Calculated properties

SevenNet-l3i5+D3(BJ) (machine-learned potential) predicts that Cs2AgCoI5Cl in No. 8 has a B0 of 13 GPa.
DFT-PBEsol gives neutral N_Si in Ti4AlSiN2 in No. 187 (calculated in a cell of 32 atoms) a near-Fermi-level density of states (DOS, window half-width ≈ 0.4 eV) of 0.436 states/eV per atom.
DD-r2SCANH gives neutral V_Ac in Ac2SH4 in No. 166 (calculated in a cell of 49 atoms) (remark: doubtful) a theoretical max. energy gap near EF of 1.592 eV.
r2SCAN+rVV10 gives the (001) surface of ScNiAl2 in Cmcm (16.6 Å film) an electron work function of 4.09 eV.
DFT-PBEsol gives YSc2InN4 in No. 12 a length of lattice vector a of 10.85 angstrom, a length of lattice vector b of 3.277 angstrom, a c of 5.621 angstrom, a density of 5.891 g/cm³, a mean distance to the closest neighbouring atom of 2.272 angstrom and a lattice angle β of the conventional cell of 99.49 degrees.
Experimentally, ZnAg (β-brass (B2), Pm-3m) has a formation enthalpy of -6.27 kJ/mol (298 K). SevenNet-0 (machine-learned potential) gives ZnAg in No. 227 a ΔEf of -0.05 eV per atom.
HISS+SOC gives the (110) surface of TaNbVW in No. 216 (d_slab = 11.2 Å) an electron work function of 4.92 eV.
DFT-PBEsol gives the (010) surface of Pt3Cu2In in Cmmm (18.1 Å film) an electron work function of 4.86 eV.
DFT-PBEsol gives the (110) surface of Au3Ge2 in No. 2 (d_slab = 8.9 Å) a theoretical Eg of 0.00 eV.
HSE06+D3 gives a two-dimensional crystal of In2TeSe in No. 8 (2-layer) a mean distance to the closest neighbouring atom of 2.718 angstrom, a vertical distance between the top and bottom atoms of 8.980 angstrom and a mean layer spacing of 5.509 angstrom.
rVV10 gives Br_Se (site 3 of 4) in In8Te3Se4S in No. 156 (site fraction 1/12) (remark: doubtful: the moment doesn't fit the electron count, so bands are partly filled on this k-mesh) a net spin magnetic moment per cell of 0.712 μ_B and a max. atomic spin moment ms of 0.064 μ_B.
hybrid DFT (HSE06) predicts that Pb4STe2Se in C2/m has a Te–neighbour distance averaged over the 6 closest atoms of 3.232 angstrom.